{"compound": "Li17MnN6", "space_group": "No. 47", "system": "element: Mn", "method": "r2SCAN+U+V", "mean U by linear response in r2SCAN [eV]": 6.40, "mean V to the ligands by linear response in r2SCAN [eV]": 0.69}